Calculated properties

We ran HISS on ordered Hf2.5Ti2.5Ge3 (space group #38) and found that its density of states within about 0.4 eV of the Fermi level is 0.366 states/eV per atom.
We ran HSEsol+SOC on the neutral S vacancy (site 2 of 8) in Mo2S8TiW (space group #156) (36 atoms/cell) and found that its density of states within about 0.4 eV of the Fermi level is 0.110 states/eV per atom.
When a neutral N vacancy in Sr3ZnN (space group Pm-3m) (35-atom cell) is calculated with SOGGA, the density of states within about 0.4 eV of the Fermi level is 0.796 states/eV per atom.
We ran DFT-r2SCAN on a neutral Pd vacancy in Pt2PdZn4 (space group I4/mmm) (28-atom cell) and found that its density of states within about 0.4 eV of the Fermi level is 0.251 states/eV per atom.
We ran DFT-HSE06 on a neutral Hf vacancy in HfTi5C3 (space group C2/m) (36-atom cell) and found that its density of states within about 0.4 eV of the Fermi level is 0.467 states/eV per atom.
We ran DFT-HSE06 on N incorporated on the S sublattice (site 4 of 8) in S8SnTa2W (space group #1) (1-in-16 replacement) and found that its density of states within about 0.4 eV of the Fermi level is 0.231 states/eV per atom.
We ran DFT-r2SCAN on Co4Cu3Ni (space group #166) and found that its density of states within about 0.4 eV of the Fermi level is 0.800 states/eV per atom, its spin polarisation near the Fermi level is -66.11 % and its largest spin moment on one atom is 1.921 μB.
When a neutral interstitial B atom in Au3Ca2SnZn4 (space group #115) (30 atoms/cell) is calculated with DFT-HSE06, the density of states within about 0.4 eV of the Fermi level is 0.331 states/eV per atom.
When neutral antisite Se on the S sublattice (site 2 of 7) in S7SeTaW3 (space group #6) (24 atoms/cell) is calculated with r²SCAN+SOC, the density of states within about 0.4 eV of the Fermi level is 0.245 states/eV per atom.
When Pb incorporated on the Au sublattice in tetra-auricupride (AuCu) (1-in-16 replacement) is calculated with WC (remark: doubtful: it relaxed to a cell whose proportions differ from the given one's by over 8%), the density of states within about 0.4 eV of the Fermi level is 0.293 states/eV per atom.
We ran DFT-HSE06 on the neutral Te vacancy (site 2 of 3) in SbSc5Te5 (space group #2) (33 atoms/cell) and found that its density of states within about 0.4 eV of the Fermi level is 0.361 states/eV per atom.
When Ir9Nb2Rh (space group #123) is calculated with DFT-r2SCAN, the density of states within about 0.4 eV of the Fermi level is 0.753 states/eV per atom.
When Mg incorporated on the In sublattice in CInYb3 (space group #221) (1-in-8 replacement) is calculated with DFT-HSE06 (remark: doubtful), the density of states within about 0.4 eV of the Fermi level is 1.184 states/eV per atom.
We ran DFT-PBEsol on Au incorporated on the Pt sublattice (site 2 of 3) in AlPt3 (space group #127) (1-in-24 replacement) and found that its density of states within about 0.4 eV of the Fermi level is 0.495 states/eV per atom.
We ran DFT-HSE06 on Pd incorporated on the Co sublattice in CoFe3Nb2 (space group #166) (1-in-4 replacement) and found that its density of states within about 0.4 eV of the Fermi level is 0.537 states/eV per atom, its spin polarisation near the Fermi level is 43.48 %, its net spin moment of the cell is 43.21 μB and its largest spin moment on one atom is 3.176 μB.
We ran DFT-r2SCAN on Al2Mg3Pd4 (space group #164) and found that its density of states within about 0.4 eV of the Fermi level is 0.357 states/eV per atom.